When the etch step (*Si)2(*SiH)SiH + HF(g) → (*Si)(*SiH)SiHF + *SiH (HF breaking the Si-Si back bond) on Si(100)-(2×1), with one H on each dimer atom (1.18 nm² cell) is calculated with r²SCAN+rVV10, the change in zero-point energy from the adsorbed state to the transition state is -0.13 eV, the ZPE correction to the transition-state energy (vs. separated reactants) is -0.08 eV, the ZPE contribution to the adsorption energy of the unreacted adsorbed state is 0.05 eV and the reaction ZPE change, ΔZPE_rxn (product minus separated reactants) is 0.03 eV.